DFT-r2SCAN run on Nb2Ni3Si (P63/mmc), (10-10) surface, 12.5 Å film finished: workfunction = 4.15 eV
MS0 run on Mo2O9Zn3 (No. 11), Sc replacing Mo (Sc_Mo) (site 2 of 2), 1 in 4 (remark: doubtful: the moment doesn't fit the electron count, so bands are partly filled on this k-mesh) finished: computed largest Eg near the Fermi energy = 1.666 eV, computed occupied-unoccupied gap = 0.000 eV